Calculated properties

compound, system, theory, ⁶⁹Ga quadrupolar coupling constant CQ [MHz], asymmetry of the EFG tensor, atomic spin population (Voronoi partitioning) [electrons], atomic s spin population ρs (PAW sphere) [electrons], integrated p spin density inside the atomic PAW sphere [electrons], d-orbital spin population in the atom's PAW sphere [electrons]
wurtzite GaN, "Sc_Ga-Nᵢ, charge +1, spin 1, about Cs symmetry, nucleus: Ga with 4 N at 1.92 to 1.96 Å, 4.51 Å from the atom with the most spin, mean of 2 alike", HSE06, -6.93, 0.35, 0.003, 0.001, 0.002, 0.001